Rb<sub>2</sub>Pd<sub>3</sub>S<sub>4</sub> in Fmmm; HSE06 hybrid DFT; calculated minimum direct energy gap: 2.32 eV
GeS<sub>2</sub> in P4<sub>2</sub>/nmc; HSE06 hybrid DFT; calculated minimum direct energy gap: 2.46 eV
Rb3WO4F in I4/mcm; r2SCAN meta-GGA; calculated minimum direct energy gap: 5.79 eV
ZrOSe in P4/nmm; optB86b-vdW; calculated minimum direct energy gap: 0.60 eV